Relaxed structures from a DFT study of a neutral Sb atom on Si's site in Br-covered Si(001)-2×1

They can include metastable forms and reference structures, such as a clean host or a free molecule. Learned potentials proposed many of the starting structures, and made any amorphous part.

A slab (Br16H32SbSi223), relaxed in r2SCAN+rVV10 with the first 64 atoms held:
272
Lattice="15.3748 0 0 0 15.3748 0 0 0 32.5" pbc="T T F"
H 1.133 1.922 6
H 2.711 1.922 6
H 4.977 1.922 6
H 6.554 1.922 6
H 8.82 1.922 6
H 10.398 1.922 6
H 12.664 1.922 6
H 14.242 1.922 6
H 1.133 5.766 6
H 2.711 5.766 6
H 4.977 5.766 6
H 6.554 5.766 6
H 8.82 5.766 6
H 10.398 5.766 6
H 12.664 5.766 6
H 14.242 5.766 6
H 1.133 9.609 6
H 2.711 9.609 6
H 4.977 9.609 6
H 6.554 9.609 6
H 8.82 9.609 6
H 10.398 9.609 6
H 12.664 9.609 6
H 14.242 9.609 6
H 1.133 13.453 6
H 2.711 13.453 6
H 4.977 13.453 6
H 6.554 13.453 6
H 8.82 13.453 6
H 10.398 13.453 6
H 12.664 13.453 6
H 14.242 13.453 6
Si 0 1.922 6.968
Si 3.844 1.922 6.968
Si 7.687 1.922 6.968
Si 11.531 1.922 6.968
Si 0 5.766 6.968
Si 3.844 5.766 6.968
Si 7.687 5.766 6.968
Si 11.531 5.766 6.968
Si 0 9.609 6.968
Si 3.844 9.609 6.968
Si 7.687 9.609 6.968
Si 11.531 9.609 6.968
Si 0 13.453 6.968
Si 3.844 13.453 6.968
Si 7.687 13.453 6.968
Si 11.531 13.453 6.968
Si 0 0 8.327
Si 3.844 0 8.327
Si 7.687 0 8.327
Si 11.531 0 8.327
Si 0 3.844 8.327
Si 3.844 3.844 8.327
Si 7.687 3.844 8.327
Si 11.531 3.844 8.327
Si 0 7.687 8.327
Si 3.844 7.687 8.327
Si 7.687 7.687 8.327
Si 11.531 7.687 8.327
Si 0 11.531 8.327
Si 3.844 11.531 8.327
Si 7.687 11.531 8.327
Si 11.531 11.531 8.327
Si 5.766 -0.001 9.687
Si 1.921 3.843 9.681
Si 5.766 3.843 9.687
Si 9.609 3.842 9.681
Si 13.454 3.842 9.687
Si 1.921 7.688 9.681
Si 5.765 7.689 9.687
Si 9.609 7.689 9.681
Si 13.454 7.688 9.687
Si 1.921 11.534 9.68
Si 5.766 11.533 9.687
Si 9.609 11.532 9.682
Si 13.454 11.534 9.685
Si 1.921 15.372 9.68
Si 9.609 15.373 9.682
Si 13.454 15.371 9.685
Si 1.917 1.918 11.034
Si 5.765 1.921 11.049
Si 9.61 1.92 11.039
Si 13.458 1.918 11.044
Si 1.919 5.766 11.038
Si 5.763 5.766 11.047
Si 9.612 5.765 11.037
Si 13.456 5.765 11.047
Si 1.917 9.613 11.035
Si 5.764 9.611 11.049
Si 9.61 9.611 11.039
Si 13.458 9.612 11.045
Si 1.922 13.453 11.042
Si 9.61 13.453 11.042
Si 5.765 13.453 11.052
Si 13.454 13.452 11.051
Si 0.007 1.919 12.405
Si 3.832 1.911 12.396
Si 7.694 1.917 12.404
Si 11.532 1.91 12.395
Si 0.006 5.766 12.407
Si 3.835 5.766 12.401
Si 7.693 5.766 12.398
Si 11.528 5.765 12.401
Si 0.006 9.612 12.405
Si 3.831 9.62 12.396
Si 7.693 9.615 12.404
Si 11.531 9.619 12.396
Si 0.006 13.453 12.407
Si 3.838 13.453 12.407
Si 7.693 13.453 12.407
Si 11.526 13.452 12.407
Si 3.816 3.833 13.747
Si 11.541 3.832 13.746
Si 3.815 7.698 13.747
Si 11.54 7.697 13.747
Si 0.011 -0.001 13.767
Si 3.832 -0.001 13.768
Si 7.697 0 13.769
Si 0.011 3.842 13.763
Si 7.698 3.846 13.756
Si 0.01 7.69 13.763
Si 7.697 7.687 13.756
Si 0.01 11.532 13.767
Si 3.831 11.533 13.768
Si 7.697 11.532 13.769
Si 11.524 11.531 13.767
Si 11.525 15.372 13.767
Si 1.919 3.84 15.149
Si 5.751 3.81 15.075
Si 9.625 3.808 15.115
Si 13.458 3.838 15.107
Si 1.918 7.692 15.149
Si 5.75 7.723 15.075
Si 9.624 7.722 15.115
Si 13.457 7.692 15.108
Si 5.764 11.536 15.107
Si 9.61 11.535 15.147
Si 13.454 11.533 15.109
Si 5.765 15.372 15.107
Si 9.611 15.37 15.147
Si 13.455 15.372 15.109
Si 1.92 11.534 15.15
Si 1.921 15.373 15.15
Si 5.604 5.767 16.349
Si 9.77 5.764 16.405
Si 1.919 1.92 16.521
Si 5.756 1.915 16.468
Si 9.62 1.914 16.524
Si 13.458 1.918 16.463
Si 1.902 5.766 16.514
Si 13.473 5.765 16.455
Si 1.918 9.613 16.521
Si 5.755 9.617 16.468
Si 9.618 9.617 16.524
Si 13.456 9.612 16.463
Si 1.921 13.453 16.523
Si 5.763 13.454 16.467
Si 9.612 13.452 16.524
Si 13.455 13.453 16.465
Si 7.658 1.875 17.843
Si 7.656 9.654 17.844
Si 3.868 1.916 17.857
Si 11.569 1.914 17.855
Si 15.345 1.918 17.857
Si 3.83 5.768 17.871
Sb 7.657 5.764 17.858
Si 11.608 5.766 17.869
Si 15.344 5.764 17.861
Si 3.867 9.619 17.857
Si 11.568 9.618 17.855
Si 15.344 9.611 17.857
Si 3.872 13.455 17.855
Si 7.657 13.452 17.852
Si 11.564 13.454 17.854
Si 15.344 13.452 17.856
Si 3.884 3.836 19.217
Si 11.586 3.834 19.215
Si 15.331 3.839 19.216
Si 3.883 7.7 19.218
Si 11.585 7.699 19.215
Si 15.329 7.689 19.216
Si 3.886 11.538 19.221
Si 11.578 11.536 19.219
Si 15.329 11.532 19.218
Si 7.642 11.55 19.229
Si 3.887 15.373 19.221
Si 7.642 15.353 19.229
Si 11.58 15.371 19.219
Si 15.329 15.372 19.218
Si 7.645 3.68 19.336
Si 7.642 7.848 19.336
Si 1.92 -0.001 20.487
Si 1.92 3.842 20.489
Si 9.645 3.827 20.522
Si 1.918 7.69 20.49
Si 9.644 7.702 20.521
Si 1.919 11.534 20.487
Si 9.614 11.535 20.489
Si 9.615 15.369 20.489
Si 5.731 3.827 20.71
Si 13.458 3.841 20.674
Si 5.729 7.705 20.71
Si 13.456 7.689 20.674
Si 5.76 11.536 20.676
Si 13.454 11.532 20.671
Si 5.761 15.371 20.676
Si 13.454 15.373 20.671
Si 1.923 1.919 21.818
Si 9.623 1.902 21.84
Si 1.921 5.766 21.815
Si 9.607 5.765 21.828
Si 1.921 9.614 21.817
Si 9.621 9.628 21.839
Si 1.919 13.454 21.819
Si 9.612 13.452 21.825
Si 5.756 1.903 22.093
Si 13.455 1.918 22.068
Si 5.766 5.766 22.082
Si 13.453 5.765 22.065
Si 5.754 9.63 22.093
Si 13.453 9.612 22.068
Si 5.762 13.453 22.076
Si 13.45 13.453 22.067
Si 0.097 1.923 23.307
Si 3.736 1.913 23.323
Si 7.786 1.919 23.316
Si 11.447 1.912 23.326
Si 0.096 5.768 23.305
Si 3.74 5.765 23.312
Si 7.785 5.767 23.318
Si 11.439 5.763 23.312
Si 0.096 9.613 23.307
Si 3.735 9.617 23.322
Si 7.784 9.615 23.316
Si 11.445 9.615 23.325
Si 0.092 13.455 23.307
Si 3.741 13.452 23.313
Si 7.784 13.455 23.312
Si 11.437 13.45 23.315
Si 0.707 0 24.521
Si 0.714 3.845 24.517
Si 3.124 3.842 24.524
Si 8.405 3.842 24.525
Si 10.817 3.84 24.524
Si 0.711 7.69 24.518
Si 3.123 7.688 24.523
Si 8.406 7.692 24.524
Si 10.818 7.687 24.523
Si 0.707 11.535 24.521
Si 3.114 11.537 24.53
Si 8.405 11.536 24.528
Si 10.817 11.534 24.534
Si 3.117 15.368 24.53
Si 8.406 15.373 24.528
Si 10.819 15.368 24.534
Br 7.656 -0.001 26.619
Br 15.333 0.006 26.612
Br 7.661 3.847 26.617
Br 11.549 3.844 26.62
Br 15.347 3.847 26.611
Br 3.862 3.854 26.618
Br 3.861 7.674 26.618
Br 7.668 7.688 26.619
Br 11.553 7.678 26.619
Br 15.346 7.692 26.612
Br 3.851 11.541 26.625
Br 7.657 11.534 26.619
Br 11.543 11.532 26.633
Br 15.335 11.532 26.613
Br 3.857 15.36 26.624
Br 11.55 15.363 26.631

A slab (Br16H32SbSi223), relaxed in r2SCAN+rVV10 with the first 64 atoms held:
272
Lattice="15.3748 0 0 0 15.3748 0 0 0 32.5" pbc="T T F"
H 1.133 1.922 6
H 2.711 1.922 6
H 4.977 1.922 6
H 6.554 1.922 6
H 8.82 1.922 6
H 10.398 1.922 6
H 12.664 1.922 6
H 14.242 1.922 6
H 1.133 5.766 6
H 2.711 5.766 6
H 4.977 5.766 6
H 6.554 5.766 6
H 8.82 5.766 6
H 10.398 5.766 6
H 12.664 5.766 6
H 14.242 5.766 6
H 1.133 9.609 6
H 2.711 9.609 6
H 4.977 9.609 6
H 6.554 9.609 6
H 8.82 9.609 6
H 10.398 9.609 6
H 12.664 9.609 6
H 14.242 9.609 6
H 1.133 13.453 6
H 2.711 13.453 6
H 4.977 13.453 6
H 6.554 13.453 6
H 8.82 13.453 6
H 10.398 13.453 6
H 12.664 13.453 6
H 14.242 13.453 6
Si 0 1.922 6.968
Si 3.844 1.922 6.968
Si 7.687 1.922 6.968
Si 11.531 1.922 6.968
Si 0 5.766 6.968
Si 3.844 5.766 6.968
Si 7.687 5.766 6.968
Si 11.531 5.766 6.968
Si 0 9.609 6.968
Si 3.844 9.609 6.968
Si 7.687 9.609 6.968
Si 11.531 9.609 6.968
Si 0 13.453 6.968
Si 3.844 13.453 6.968
Si 7.687 13.453 6.968
Si 11.531 13.453 6.968
Si 0 0 8.327
Si 3.844 0 8.327
Si 7.687 0 8.327
Si 11.531 0 8.327
Si 0 3.844 8.327
Si 3.844 3.844 8.327
Si 7.687 3.844 8.327
Si 11.531 3.844 8.327
Si 0 7.687 8.327
Si 3.844 7.687 8.327
Si 7.687 7.687 8.327
Si 11.531 7.687 8.327
Si 0 11.531 8.327
Si 3.844 11.531 8.327
Si 7.687 11.531 8.327
Si 11.531 11.531 8.327
Si 1.922 0 9.683
Si 5.765 0 9.687
Si 9.61 0 9.682
Si 13.453 -0.001 9.689
Si 1.922 3.842 9.684
Si 5.761 3.827 9.679
Si 9.614 3.827 9.674
Si 13.453 3.841 9.69
Si 1.922 7.688 9.686
Si 5.767 7.688 9.685
Si 9.608 7.687 9.68
Si 13.453 7.687 9.691
Si 1.922 11.533 9.685
Si 5.761 11.548 9.679
Si 9.614 11.548 9.674
Si 13.453 11.532 9.69
Si 1.92 1.921 11.044
Si 9.613 1.916 11.048
Si 1.918 5.765 11.043
Si 5.733 5.752 11.029
Si 9.643 5.752 11.019
Si 1.917 9.611 11.043
Si 5.731 9.624 11.028
Si 9.641 9.623 11.02
Si 1.92 13.454 11.045
Si 9.613 13.458 11.048
Si 5.762 1.917 11.058
Si 13.455 1.92 11.054
Si 13.458 5.764 11.054
Si 13.457 9.609 11.054
Si 5.762 13.459 11.058
Si 13.455 13.453 11.054
Si 7.694 5.606 12.305
Si 7.691 9.77 12.305
Si 0.006 1.92 12.413
Si 3.834 1.918 12.412
Si 7.693 1.902 12.41
Si 11.529 1.917 12.413
Si 0.007 5.763 12.416
Si 3.828 5.757 12.418
Si 11.534 5.756 12.418
Si 0.005 9.611 12.416
Si 3.828 9.619 12.418
Si 11.534 9.617 12.419
Si 0.006 13.454 12.413
Si 3.833 13.457 12.413
Si 7.694 13.473 12.41
Si 11.528 13.456 12.413
Si 0.01 0 13.774
Si 3.831 0.001 13.777
Si 7.697 0 13.785
Si 11.524 -0.001 13.777
Si 0.011 3.841 13.774
Si 3.827 3.837 13.776
Si 7.698 3.799 13.793
Si 11.53 3.835 13.777
Si 0.01 7.687 13.772
Si 3.788 7.688 13.764
Sb 7.7 7.688 13.785
Si 11.566 7.686 13.767
Si 0.01 11.533 13.774
Si 3.826 11.539 13.777
Si 11.529 11.538 13.777
Si 7.697 11.577 13.794
Si 5.761 0.001 15.119
Si 13.455 0 15.118
Si 5.756 3.836 15.119
Si 13.459 3.84 15.121
Si 13.474 7.687 15.13
Si 5.755 11.539 15.119
Si 13.458 11.533 15.121
Si 1.92 0 15.159
Si 9.614 -0.001 15.16
Si 1.918 3.841 15.162
Si 9.621 3.836 15.161
Si 1.902 7.687 15.171
Si 5.602 7.69 15.24
Si 1.917 11.535 15.162
Si 9.62 11.538 15.161
Si 9.775 7.685 15.284
Si 1.921 1.92 16.532
Si 5.764 1.918 16.478
Si 9.613 1.917 16.537
Si 13.456 1.919 16.474
Si 5.751 5.731 16.511
Si 1.919 5.76 16.535
Si 13.458 5.76 16.477
Si 1.918 9.614 16.535
Si 5.75 9.646 16.512
Si 13.458 9.614 16.477
Si 1.92 13.456 16.532
Si 5.763 13.458 16.479
Si 9.612 13.456 16.537
Si 13.455 13.455 16.475
Si 9.627 5.728 16.572
Si 9.626 9.644 16.571
Si 3.871 1.921 17.866
Si 7.657 1.92 17.864
Si 11.567 1.92 17.866
Si 15.345 1.92 17.865
Si 3.856 5.756 17.888
Si 7.658 5.765 17.878
Si 11.584 5.754 17.888
Si 15.345 5.761 17.87
Si 3.855 9.621 17.888
Si 7.657 9.608 17.878
Si 11.583 9.62 17.888
Si 15.345 9.611 17.871
Si 3.87 13.456 17.866
Si 7.657 13.452 17.864
Si 11.566 13.454 17.866
Si 15.344 13.453 17.866
Si 3.888 0.001 19.227
Si 7.643 -0.001 19.226
Si 11.579 0 19.228
Si 15.33 -0.001 19.227
Si 3.883 3.834 19.24
Si 7.644 3.837 19.231
Si 11.586 3.832 19.24
Si 15.33 3.838 19.229
Si 3.887 7.689 19.233
Si 7.643 7.686 19.236
Si 11.581 7.688 19.233
Si 15.33 7.686 19.227
Si 3.882 11.544 19.24
Si 7.642 11.536 19.231
Si 11.585 11.543 19.24
Si 15.329 11.534 19.229
Si 1.921 0 20.495
Si 9.61 -0.001 20.492
Si 1.917 3.839 20.503
Si 9.612 3.841 20.496
Si 1.919 7.687 20.498
Si 9.613 7.686 20.497
Si 1.916 11.537 20.503
Si 9.611 11.533 20.496
Si 5.765 0 20.678
Si 13.455 -0.001 20.68
Si 5.766 3.841 20.682
Si 13.461 3.838 20.689
Si 5.764 7.688 20.684
Si 13.458 7.687 20.684
Si 5.765 11.533 20.682
Si 13.46 11.535 20.688
Si 1.92 1.917 21.829
Si 9.61 1.919 21.823
Si 1.921 5.764 21.825
Si 9.611 5.763 21.823
Si 1.921 9.61 21.825
Si 9.611 9.61 21.823
Si 1.919 13.458 21.829
Si 9.61 13.455 21.823
Si 5.766 1.92 22.074
Si 13.457 1.917 22.08
Si 5.767 5.764 22.075
Si 13.456 5.764 22.077
Si 5.766 9.611 22.075
Si 13.456 9.61 22.076
Si 5.767 13.455 22.074
Si 13.457 13.456 22.079
Si 0.098 1.918 23.321
Si 3.748 1.919 23.315
Si 7.785 1.921 23.313
Si 11.436 1.919 23.313
Si 0.098 5.766 23.317
Si 3.748 5.764 23.313
Si 7.786 5.766 23.312
Si 11.436 5.763 23.313
Si 0.098 9.61 23.316
Si 3.747 9.608 23.314
Si 7.785 9.61 23.312
Si 11.436 9.608 23.312
Si 0.098 13.457 23.322
Si 3.748 13.453 23.314
Si 7.785 13.455 23.313
Si 11.435 13.452 23.313
Si 0.72 0.001 24.535
Si 8.404 0.001 24.526
Si 0.719 3.843 24.526
Si 3.13 3.842 24.525
Si 8.404 3.844 24.522
Si 10.815 3.841 24.522
Si 0.717 7.688 24.527
Si 3.13 7.686 24.524
Si 8.406 7.688 24.522
Si 10.817 7.686 24.522
Si 0.718 11.532 24.527
Si 3.128 11.531 24.524
Si 8.404 11.532 24.523
Si 10.816 11.53 24.523
Si 3.132 15.373 24.529
Si 10.816 15.373 24.525
Br 7.664 0.001 26.619
Br 15.356 0.004 26.63
Br 3.87 3.85 26.619
Br 7.661 3.843 26.615
Br 11.554 3.837 26.617
Br 15.356 3.844 26.621
Br 3.87 7.678 26.618
Br 7.669 7.69 26.617
Br 11.559 7.686 26.616
Br 15.355 7.694 26.622
Br 3.868 11.537 26.619
Br 7.665 11.529 26.617
Br 11.555 11.527 26.617
Br 15.356 11.53 26.622
Br 3.878 15.363 26.62
Br 11.563 15.371 26.617

A slab (Br15H32SbSi223), relaxed in r2SCAN+rVV10 with the first 64 atoms held:
271
Lattice="15.3748 0 0 0 15.3748 0 0 0 32.5" pbc="T T F"
H 1.133 1.922 6
H 2.711 1.922 6
H 4.977 1.922 6
H 6.554 1.922 6
H 8.82 1.922 6
H 10.398 1.922 6
H 12.664 1.922 6
H 14.242 1.922 6
H 1.133 5.766 6
H 2.711 5.766 6
H 4.977 5.766 6
H 6.554 5.766 6
H 8.82 5.766 6
H 10.398 5.766 6
H 12.664 5.766 6
H 14.242 5.766 6
H 1.133 9.609 6
H 2.711 9.609 6
H 4.977 9.609 6
H 6.554 9.609 6
H 8.82 9.609 6
H 10.398 9.609 6
H 12.664 9.609 6
H 14.242 9.609 6
H 1.133 13.453 6
H 2.711 13.453 6
H 4.977 13.453 6
H 6.554 13.453 6
H 8.82 13.453 6
H 10.398 13.453 6
H 12.664 13.453 6
H 14.242 13.453 6
Si 0 1.922 6.968
Si 3.844 1.922 6.968
Si 7.687 1.922 6.968
Si 11.531 1.922 6.968
Si 0 5.766 6.968
Si 3.844 5.766 6.968
Si 7.687 5.766 6.968
Si 11.531 5.766 6.968
Si 0 9.609 6.968
Si 3.844 9.609 6.968
Si 7.687 9.609 6.968
Si 11.531 9.609 6.968
Si 0 13.453 6.968
Si 3.844 13.453 6.968
Si 7.687 13.453 6.968
Si 11.531 13.453 6.968
Si 0 0 8.327
Si 3.844 0 8.327
Si 7.687 0 8.327
Si 11.531 0 8.327
Si 0 3.844 8.327
Si 3.844 3.844 8.327
Si 7.687 3.844 8.327
Si 11.531 3.844 8.327
Si 0 7.687 8.327
Si 3.844 7.687 8.327
Si 7.687 7.687 8.327
Si 11.531 7.687 8.327
Si 0 11.531 8.327
Si 3.844 11.531 8.327
Si 7.687 11.531 8.327
Si 11.531 11.531 8.327
Si 1.922 0 9.681
Si 5.766 0 9.687
Si 9.609 0 9.681
Si 13.453 0 9.687
Si 1.922 3.844 9.681
Si 5.766 3.844 9.688
Si 9.609 3.844 9.681
Si 13.453 3.844 9.687
Si 1.922 7.687 9.681
Si 5.766 7.687 9.687
Si 9.609 7.687 9.681
Si 13.453 7.687 9.687
Si 1.922 11.531 9.681
Si 5.766 11.531 9.688
Si 9.609 11.531 9.681
Si 13.453 11.531 9.687
Si 1.922 1.922 11.037
Si 5.766 1.922 11.049
Si 9.609 1.922 11.037
Si 13.453 1.922 11.048
Si 1.922 5.765 11.037
Si 5.766 5.766 11.049
Si 9.609 5.766 11.037
Si 13.453 5.766 11.048
Si 1.922 9.609 11.037
Si 5.766 9.609 11.049
Si 9.609 9.609 11.037
Si 13.453 9.609 11.048
Si 1.922 13.453 11.037
Si 5.766 13.453 11.049
Si 9.609 13.453 11.037
Si 13.453 13.453 11.048
Si 0.006 1.921 12.401
Si 3.837 1.922 12.401
Si 7.694 1.921 12.402
Si 11.525 1.922 12.401
Si 0.006 5.765 12.401
Si 3.837 5.766 12.402
Si 7.694 5.765 12.402
Si 11.525 5.766 12.401
Si 0.006 9.609 12.401
Si 3.837 9.61 12.402
Si 7.694 9.609 12.402
Si 11.525 9.61 12.401
Si 0.006 13.453 12.401
Si 3.837 13.454 12.401
Si 7.694 13.453 12.402
Si 11.525 13.453 12.401
Si 0.01 0 13.76
Si 3.833 0 13.761
Si 7.698 0 13.762
Si 11.522 0 13.759
Si 0.01 3.843 13.76
Si 3.833 3.844 13.76
Si 7.698 3.843 13.761
Si 11.521 3.844 13.76
Si 0.01 7.687 13.76
Si 3.833 7.688 13.761
Si 7.698 7.687 13.761
Si 11.521 7.688 13.76
Si 0.009 11.531 13.76
Si 3.833 11.532 13.76
Si 7.698 11.531 13.761
Si 11.521 11.532 13.76
Si 1.921 0 15.141
Si 5.765 0 15.099
Si 9.612 0 15.141
Si 13.453 0 15.098
Si 1.921 3.844 15.14
Si 5.765 3.843 15.098
Si 9.61 3.843 15.14
Si 13.453 3.843 15.098
Si 1.921 7.687 15.141
Si 5.765 7.687 15.098
Si 9.61 7.687 15.141
Si 13.453 7.687 15.099
Si 1.92 11.531 15.14
Si 5.765 11.532 15.098
Si 9.61 11.531 15.14
Si 13.453 11.532 15.098
Si 5.765 1.922 16.449
Si 13.452 1.921 16.45
Si 5.765 5.765 16.448
Si 13.453 5.764 16.448
Si 5.765 9.61 16.448
Si 13.453 9.61 16.448
Si 5.765 13.453 16.449
Si 13.452 13.454 16.45
Si 1.92 1.922 16.509
Si 9.612 1.922 16.509
Si 1.92 5.765 16.508
Si 9.611 5.765 16.508
Si 1.92 9.61 16.508
Si 9.611 9.61 16.508
Si 1.92 13.453 16.509
Si 9.612 13.453 16.509
Si 3.873 1.923 17.837
Si 7.658 1.921 17.835
Si 11.564 1.922 17.842
Si 15.341 1.922 17.839
Si 3.874 5.765 17.836
Si 7.657 5.765 17.835
Si 11.565 5.763 17.838
Si 15.342 5.766 17.839
Si 3.874 9.61 17.836
Si 7.657 9.611 17.835
Si 11.564 9.611 17.838
Si 15.342 9.609 17.839
Si 3.873 13.452 17.837
Si 7.658 13.455 17.835
Si 11.564 13.452 17.842
Si 15.341 13.453 17.839
Si 3.886 0 19.195
Si 7.641 0 19.197
Si 11.573 0 19.201
Si 15.326 0 19.198
Si 3.888 3.844 19.197
Si 7.647 3.842 19.193
Si 11.58 3.844 19.202
Si 15.326 3.844 19.199
Si 3.888 7.687 19.193
Si 7.642 7.688 19.191
Si 11.583 7.687 19.193
Si 15.328 7.687 19.199
Si 3.888 11.531 19.197
Si 7.647 11.534 19.193
Si 11.58 11.53 19.203
Si 15.326 11.53 19.199
Si 9.614 7.688 20.448
Si 1.92 0 20.461
Si 9.605 0 20.466
Si 1.919 3.844 20.461
Si 9.61 3.846 20.464
Si 1.922 7.687 20.46
Si 1.919 11.531 20.461
Si 9.61 11.529 20.464
Si 5.762 0 20.644
Si 13.45 0 20.649
Si 5.771 3.84 20.639
Si 5.765 7.687 20.639
Si 5.771 11.535 20.639
Si 13.455 3.849 20.657
Si 13.452 7.687 20.652
Si 13.455 11.525 20.657
Si 1.919 1.922 21.788
Si 9.604 1.924 21.793
Si 1.917 5.766 21.788
Si 9.612 5.775 21.78
Si 1.917 9.608 21.788
Si 9.612 9.6 21.78
Si 1.919 13.453 21.788
Si 9.604 13.451 21.793
Si 5.762 1.921 22.037
Si 13.45 1.922 22.043
Si 5.775 5.762 22.026
Si 5.775 9.613 22.026
Si 5.762 13.454 22.037
Si 13.45 13.452 22.043
Si 13.453 5.774 22.056
Si 13.453 9.601 22.056
Si 0.095 1.921 23.28
Si 3.745 1.923 23.278
Si 7.775 1.914 23.285
Si 11.431 1.922 23.281
Si 0.104 5.778 23.299
Si 3.757 5.754 23.257
Si 7.795 5.774 23.256
Si 11.42 5.769 23.282
Si 0.104 9.597 23.299
Si 3.757 9.621 23.257
Si 7.795 9.601 23.256
Si 11.42 9.606 23.281
Si 0.095 13.454 23.279
Si 3.745 13.452 23.278
Si 7.775 13.461 23.285
Si 11.431 13.452 23.281
Si 0.716 0 24.491
Si 3.128 0 24.487
Si 8.403 0 24.495
Si 10.815 0 24.491
Si 0.713 3.843 24.488
Si 3.126 3.846 24.487
Si 8.388 3.85 24.462
Si 10.8 3.843 24.486
Si 0.775 7.687 24.521
Si 3.19 7.687 24.457
Si 10.84 7.687 24.518
Si 0.713 11.531 24.488
Si 3.126 11.529 24.487
Si 8.388 11.525 24.463
Si 10.8 11.532 24.486
Sb 8.214 7.687 24.977
Br 4.116 7.688 26.486
Br 11.839 7.688 26.513
Br 3.869 0 26.581
Br 7.677 0 26.595
Br 11.558 0.001 26.584
Br 15.364 0 26.59
Br 3.84 3.85 26.591
Br 15.335 3.842 26.579
Br 11.509 3.85 26.592
Br 7.642 3.975 26.559
Br 7.642 11.399 26.559
Br 3.84 11.526 26.591
Br 11.509 11.525 26.592
Br 15.334 11.532 26.578
Br 0.184 7.687 26.662
